Relaxed structures from a DFT study of Al(CH3)2Cl adsorbed on Al/Ru-terminated RuAl(110)

They can include metastable forms and reference structures, such as a clean host or a free molecule. Learned potentials proposed many of the starting structures, and made any amorphous part.

A slab (Al33C2ClH6Ru32), relaxed in rev-vdW-DF2 with the first 32 atoms held:
74
Lattice="10.3674 0 0 -3.4558 9.7744 0 0 0 25" pbc="T T F"
Ru 0.864 1.222 6
Al 3.456 1.222 6
Ru 6.048 1.222 6
Al 8.639 1.222 6
Al 0 3.665 6
Ru 2.592 3.665 6
Al 5.184 3.665 6
Ru 7.776 3.665 6
Ru -0.864 6.109 6
Al 1.728 6.109 6
Ru 4.32 6.109 6
Al 6.912 6.109 6
Al -1.728 8.553 6
Ru 0.864 8.553 6
Al 3.456 8.553 6
Ru 6.048 8.553 6
Al 0 0 8.116
Ru 2.592 0 8.116
Al 5.184 0 8.116
Ru 7.776 0 8.116
Ru -0.864 2.444 8.116
Al 1.728 2.444 8.116
Ru 4.32 2.444 8.116
Al 6.912 2.444 8.116
Al -1.728 4.887 8.116
Ru 0.864 4.887 8.116
Al 3.456 4.887 8.116
Ru 6.048 4.887 8.116
Ru -2.592 7.331 8.116
Al 0 7.331 8.116
Ru 2.592 7.331 8.116
Al 5.184 7.331 8.116
Ru 0.877 1.212 10.21
Al 3.463 1.231 10.209
Ru 6.048 1.221 10.207
Al 8.644 1.23 10.215
Al -0.003 3.659 10.198
Ru 2.592 3.664 10.206
Al 5.188 3.676 10.227
Ru 7.766 3.677 10.212
Ru -0.872 6.109 10.207
Al 1.73 6.115 10.215
Ru 4.327 6.092 10.205
Al -1.748 8.527 10.229
Al 3.452 8.546 10.202
Ru 0.854 8.563 10.208
Ru 6.057 8.56 10.207
Al 6.909 6.119 10.305
Al 5.181 7.335 12.234
Al 5.173 0.01 12.347
Ru 7.751 0.002 12.289
Al 10.347 0.017 12.334
Al 1.756 2.424 12.337
Ru 4.33 2.445 12.294
Al 6.947 2.432 12.316
Ru -0.836 2.467 12.296
Ru 0.847 4.852 12.287
Al 3.419 4.901 12.324
Al 8.61 4.921 12.308
Al 0.027 7.295 12.3
Ru 2.588 7.354 12.302
Ru -0.856 9.763 12.272
Ru 5.984 4.845 12.442
Ru -2.571 7.39 12.514
Al 6.442 6.575 14.512
H -1.214 7.988 14.545
Cl 6.406 4.355 14.923
C -2.084 7.425 14.91
H -1.668 6.558 15.451
H 4.082 6.901 15.52
H 4.97 8.444 15.518
H -2.561 8.114 15.629
C 5.07 7.358 15.688
H 5.33 7.205 16.749

A slab (Al33C2ClH6Ru32), relaxed in rev-vdW-DF2 with the first 32 atoms held:
74
Lattice="10.3674 0 0 -3.4558 9.7744 0 0 0 25" pbc="T T F"
Ru 0.864 1.222 6
Al 3.456 1.222 6
Ru 6.048 1.222 6
Al 8.639 1.222 6
Al 0 3.665 6
Ru 2.592 3.665 6
Al 5.184 3.665 6
Ru 7.776 3.665 6
Ru -0.864 6.109 6
Al 1.728 6.109 6
Ru 4.32 6.109 6
Al 6.912 6.109 6
Al -1.728 8.553 6
Ru 0.864 8.553 6
Al 3.456 8.553 6
Ru 6.048 8.553 6
Al 0 0 8.116
Ru 2.592 0 8.116
Al 5.184 0 8.116
Ru 7.776 0 8.116
Ru -0.864 2.444 8.116
Al 1.728 2.444 8.116
Ru 4.32 2.444 8.116
Al 6.912 2.444 8.116
Al -1.728 4.887 8.116
Ru 0.864 4.887 8.116
Al 3.456 4.887 8.116
Ru 6.048 4.887 8.116
Ru -2.592 7.331 8.116
Al 0 7.331 8.116
Ru 2.592 7.331 8.116
Al 5.184 7.331 8.116
Ru 0.862 1.224 10.206
Al 3.458 1.227 10.198
Ru 6.056 1.212 10.212
Al 8.634 1.209 10.228
Al -0.005 3.659 10.211
Ru 2.58 3.673 10.21
Al 5.18 3.66 10.214
Ru 7.778 3.665 10.207
Ru -0.856 6.099 10.206
Al 1.745 6.131 10.231
Ru 4.307 6.104 10.207
Al 6.914 6.113 10.202
Al -1.73 8.547 10.214
Ru 0.872 8.553 10.207
Ru 6.042 8.569 10.206
Al 3.459 8.546 10.303
Al 5.186 7.322 12.233
Ru 2.61 0.029 12.285
Ru 4.294 2.424 12.294
Ru 9.496 2.441 12.292
Al 1.704 2.459 12.337
Al 6.88 2.453 12.316
Al -1.716 4.878 12.347
Ru 0.861 4.893 12.279
Al 3.476 4.877 12.332
Ru 6.072 4.883 12.29
Ru 7.78 7.308 12.3
Al -0.023 7.353 12.302
Al 1.758 9.748 12.305
Al -3.418 9.759 12.325
Ru 7.842 0.037 12.446
Ru 2.56 7.283 12.527
Al 3.897 8.079 14.494
C 1.959 7.251 14.813
H 0.919 7.592 14.77
Cl 7.434 0.512 14.941
H 1.985 6.2 15.127
H 5.13 6.096 15.589
H 6.169 7.54 15.575
C 5.137 7.189 15.736
H 2.311 7.816 15.719
H 4.877 7.394 16.787

A slab (Al33C2ClH6Ru32), relaxed in rev-vdW-DF2 with the first 32 atoms held:
74
Lattice="10.3674 0 0 -3.4558 9.7744 0 0 0 25" pbc="T T F"
Ru 0.864 1.222 6
Al 3.456 1.222 6
Ru 6.048 1.222 6
Al 8.639 1.222 6
Al 0 3.665 6
Ru 2.592 3.665 6
Al 5.184 3.665 6
Ru 7.776 3.665 6
Ru -0.864 6.109 6
Al 1.728 6.109 6
Ru 4.32 6.109 6
Al 6.912 6.109 6
Al -1.728 8.553 6
Ru 0.864 8.553 6
Al 3.456 8.553 6
Ru 6.048 8.553 6
Al 0 0 8.116
Ru 2.592 0 8.116
Al 5.184 0 8.116
Ru 7.776 0 8.116
Ru -0.864 2.444 8.116
Al 1.728 2.444 8.116
Ru 4.32 2.444 8.116
Al 6.912 2.444 8.116
Al -1.728 4.887 8.116
Ru 0.864 4.887 8.116
Al 3.456 4.887 8.116
Ru 6.048 4.887 8.116
Ru -2.592 7.331 8.116
Al 0 7.331 8.116
Ru 2.592 7.331 8.116
Al 5.184 7.331 8.116
Ru 0.862 1.214 10.207
Al 3.463 1.23 10.22
Ru 6.046 1.219 10.204
Al 8.649 1.24 10.211
Ru 2.595 3.662 10.203
Al 5.179 3.664 10.238
Ru 7.774 3.682 10.213
Ru -0.855 6.095 10.22
Al 1.727 6.1 10.217
Ru 4.334 6.115 10.211
Al 6.907 6.117 10.239
Al -1.727 8.555 10.168
Ru 0.857 8.552 10.223
Al 3.439 8.552 10.199
Ru 6.027 8.559 10.217
Al 0.011 3.649 10.252
Al 1.804 2.385 12.304
Al 6.977 2.412 12.287
Al 3.385 4.927 12.287
Al 8.551 4.934 12.293
Al 5.186 7.304 12.321
Ru -2.57 7.398 12.324
Ru 2.587 7.36 12.29
Ru -0.883 9.712 12.274
Ru 4.316 9.757 12.273
Al 5.163 0.038 12.357
Al 10.351 0.032 12.355
Ru -0.821 2.44 12.38
Ru 4.351 2.496 12.385
Ru 0.869 4.832 12.367
Al 0.012 7.282 12.376
Ru 5.974 4.803 12.493
H 4.646 2.678 14.232
C 5.364 3.613 14.248
Cl -0.524 4.026 14.27
Al 6.981 6.188 14.283
H 6.207 3.202 14.825
H 4.792 4.273 14.917
C 6.996 6.23 16.242
H 7.4 5.287 16.644
H 5.978 6.361 16.641
H 7.618 7.056 16.617

A slab (Al33C2ClH6Ru32), relaxed in rev-vdW-DF2 with the first 32 atoms held:
74
Lattice="10.3674 0 0 -3.4558 9.7744 0 0 0 25" pbc="T T F"
Ru 0.864 1.222 6
Al 3.456 1.222 6
Ru 6.048 1.222 6
Al 8.639 1.222 6
Al 0 3.665 6
Ru 2.592 3.665 6
Al 5.184 3.665 6
Ru 7.776 3.665 6
Ru -0.864 6.109 6
Al 1.728 6.109 6
Ru 4.32 6.109 6
Al 6.912 6.109 6
Al -1.728 8.553 6
Ru 0.864 8.553 6
Al 3.456 8.553 6
Ru 6.048 8.553 6
Al 0 0 8.116
Ru 2.592 0 8.116
Al 5.184 0 8.116
Ru 7.776 0 8.116
Ru -0.864 2.444 8.116
Al 1.728 2.444 8.116
Ru 4.32 2.444 8.116
Al 6.912 2.444 8.116
Al -1.728 4.887 8.116
Ru 0.864 4.887 8.116
Al 3.456 4.887 8.116
Ru 6.048 4.887 8.116
Ru -2.592 7.331 8.116
Al 0 7.331 8.116
Ru 2.592 7.331 8.116
Al 5.184 7.331 8.116
Ru 0.88 1.213 10.215
Al 3.47 1.241 10.214
Ru 6.069 1.205 10.21
Al 8.669 1.253 10.243
Al -0.02 3.626 10.24
Al 5.17 3.644 10.21
Ru 2.575 3.682 10.206
Ru 7.76 3.676 10.217
Ru -0.841 6.096 10.208
Al 1.743 6.131 10.207
Ru 4.333 6.098 10.205
Al 6.927 6.128 10.21
Al -1.741 8.534 10.214
Al 3.44 8.532 10.209
Ru 0.848 8.564 10.212
Ru 6.025 8.561 10.203
Ru 2.584 0.004 12.291
Al 5.165 0.004 12.342
Ru 4.337 2.446 12.319
Al 6.927 2.439 12.323
Al 1.742 2.465 12.313
Al -1.722 4.879 12.316
Ru 0.876 4.923 12.271
Al 3.458 4.889 12.332
Ru 6.038 4.892 12.276
Ru -2.586 7.314 12.32
Al -0.009 7.345 12.344
Ru 2.588 7.335 12.323
Al 5.183 7.326 12.326
Ru 4.285 9.754 12.278
Al 6.892 9.755 12.289
Ru -0.807 2.411 12.468
Al 0.281 1.383 14.834
Cl 9.003 2.937 14.885
H 5.435 9.258 15.188
H 2.832 1.553 15.315
H 2.117 3.183 15.325
H 7.079 8.582 15.269
C 6.462 9.457 15.537
C 1.938 2.132 15.603
H 6.439 9.519 16.64
H 1.857 2.086 16.704
